Simulation summary

We ran rev-vdW-DF2 on the reaction CCN* → C2* + N* on Al-terminated Al3Ta(110) and found that its transition-state C–N bond length for the bond being broken is 1.86 Å, its magnitude of the imaginary vibrational wavenumber at the saddle point, slab kept rigid is 404 cm^-1, its net Bader charge of the adsorbate at the transition state is -3.57 e and its zero-point energy correction to the forward activation energy is -0.08 eV.

We ran rev-vdW-DF2 on the dissociation of CH3N* into CH3* and N* on the Si-terminated TiSi(210) surface (lattice parameters b < c < a) and found that its transition-state C–N bond length for the bond being broken is 2.15 Å, its magnitude of the imaginary vibrational wavenumber at the saddle point, slab kept rigid is 425 cm^-1, its net Bader charge of the adsorbate at the transition state is -1.63 e and its zero-point energy correction to the forward activation energy is -0.12 eV.

We ran rev-vdW-DF2 on the CHNH2* fragmentation step giving NH2* + CH* on a NiAl(110) slab with an Al/Ni mixed termination and found that its transition-state C–N bond length for the bond being broken is 2.18 Å, its magnitude of the imaginary vibrational wavenumber at the saddle point, slab kept rigid is 288 cm^-1, its net Bader charge of the adsorbate at the transition state is -1.27 e and its zero-point energy correction to the forward activation energy is -0.13 eV.

We ran rev-vdW-DF2 on the reaction CH2NH2* → CH2* + NH2* on W(110) and found that its transition-state C–N bond length for the bond being broken is 2.08 Å, its magnitude of the imaginary vibrational wavenumber at the saddle point, slab kept rigid is 424 cm^-1, its net Bader charge of the adsorbate at the transition state is -0.77 e and its zero-point energy correction to the forward activation energy is -0.13 eV.

When the reaction CH3CN* → CH3C* + N* on Ir(111) is calculated with rev-vdW-DF2, the transition-state C–N bond length for the bond being broken is 1.71 Å, the magnitude of the imaginary vibrational wavenumber at the saddle point, slab kept rigid is 488 cm^-1, the net Bader charge of the adsorbate at the transition state is -0.73 e and the zero-point energy correction to the forward activation energy is -0.07 eV.

We ran rev-vdW-DF2 on the CNH* → NH* + C* reaction on aluminum-terminated θ-CuAl2(001) and found that its transition-state C–N bond length for the bond being broken is 2.17 Å, its magnitude of the imaginary vibrational wavenumber at the saddle point, slab kept rigid is 359 cm^-1, its net Bader charge of the adsorbate at the transition state is -3.06 e and its zero-point energy correction to the forward activation energy is -0.07 eV.

We ran rev-vdW-DF2 on the reaction CN* → C* + N* on N/Ti-terminated TiN(100) (remark: a much lower path may exist) and found that its transition-state C–N bond length for the bond being broken is 2.25 Å, its magnitude of the imaginary vibrational wavenumber at the saddle point, slab kept rigid is 381 cm^-1, its net Bader charge of the adsorbate at the transition state is -0.88 e and its zero-point energy correction to the forward activation energy is -0.04 eV.

We ran rev-vdW-DF2 on the CNC(CH3)(O)NC* fragmentation step giving CH3C(O)NC* + CN* on an Rh(111) slab and found that its transition-state C–N bond length for the bond being broken is 1.75 Å, its magnitude of the imaginary vibrational wavenumber at the saddle point, slab kept rigid is 340 cm^-1, its net Bader charge of the adsorbate at the transition state is -0.97 e and its zero-point energy correction to the forward activation energy is -0.03 eV.